We ran GGA-PBEsol on the (110) facet of SrGeN₂ in I4̄2d (8.0 Å film) and found that its E_vac − E_CBM is 2.41 eV.
We ran r²SCAN on the v_{S}⁰ defect (site 2 of 4) in a sheet of PtHf₃S₈ (36-atom cell) and found that its E_vac − E_CBM is 4.96 eV.
When the (001) surface of orthorhombic LaYO3 in Pnma (8.8 Å film) is calculated with r2SCAN+D3(BJ)-ATM, the E_vac − E_CBM is 1.60 eV.
We ran HISS+SOC on the (110) facet of Cs₅HBr₄ in I4/mmm (10.7 Å film) and found that its E_vac − E_CBM is 0.87 eV.